Calculated properties

| Crystal | Space group | experiment | Theory | Result |
|---|---|---|---|---|
| TaO(PO4) | Pnma, No. 62 | - | r2SCAN | mean electronic permittivity 3.41 |
| HfZrO4 | P-4m2 | Hf0.5Zr0.5O2 (alloy, Pca21): static permittivity = 33.66 (at 100 kHz, 12 nm ALD ferroelectric film between TiN electrodes, annealed at 500 °C, from butterfly-shaped voltage sweep, capacitance-voltage) | r2SCAN | mean electronic permittivity 4.90; mean static permittivity 62.8; mean polar phonon 64 meV; mean phonon 45 meV |
| Ag2Mo3Te3O16 | C2, No. 5 | - | r2SCAN | mean electronic permittivity 4.81 |
| zinc indium sulfide (Zn3In2S6) | P3m1, No. 156 | - | r2SCAN+rVV10 and r2SCAN | mean electronic permittivity 7.30 |
| magnesium silver phosphide (MgAgP) | F-43m, No. 216 | - | r2SCAN | mean electronic permittivity 11.85 |
| ordered Hf0.5Ti0.5O2 | I-4m2, No. 119 | - | r2SCAN | mean electronic permittivity 4.94 |
| niobium iridium indium antimonide (Nb2Ir2InSb) | I-42d, No. 122 | - | r2SCAN | mean electronic permittivity 20.38 |
| Cu3PSe4 | Pmn21, No. 31 | - | r2SCAN | mean electronic permittivity 12.51 |